[LAK on r²SCAN geometries] InGaZnO4 in a low-density amorphous state at 5.24 g/cm³, H atom (neighbours Zn at 1.76 Å (which has 4 O); nearest O at 2.39 and 2.56 Å) with the most spin in its sphere at interstitial H (charge 0; as H on metal; nearest metals Zn at 1.8 Å, Ga at 3.1 Å, Zn at 3.2 Å, In at 3.2 Å and In at 3.3 Å) (remark: a learned potential made the glass; this form is never the stable one in HSE06): s-projected atomic spin population (PAW sphere) = 0.274 electrons